{"formula": "initially clean W(110) with 14.2 H atoms added per nm²", "case": "recoil ejection of H from the surface, outward normal impulse on an outermost hydrogen atom bound to the surface via 3 tungsten neighbors, recoil energy 3.294 eV, one trajectory in a 0.85 nm² simulation cell at 0 K", "xc": "r²SCAN molecular dynamics", "upward displacement of the H atom at 2.21 fs [Å]": 0.54, "upward displacement of the H atom at 4.81 fs [Å]": 1.06, "upward displacement of the H atom at 8.37 fs [Å]": 1.58, "upward displacement of the H atom at 13.57 fs [Å]": 2.07, "upward displacement of the H atom at 20.56 fs [Å]": 2.53}
{"formula": "hydrogen-terminated Si0.5Ge0.5 (100)-(2×1) with singly capped dimer atoms, modified by adding 4.9 × 10¹⁴ cm⁻² of HCl", "case": "recoil ejection of H from the surface, PKA: H with 1 H–Ge bond to the surface, depth from topmost atom: 1.98 Å, E_PKA = 3.443 eV, direction: outward normal, cell: 1.22 nm², temperature: 0 K, one trajectory", "xc": "r²SCAN molecular dynamics", "upward displacement of the H atom at 41.34 fs [Å]": 3.51}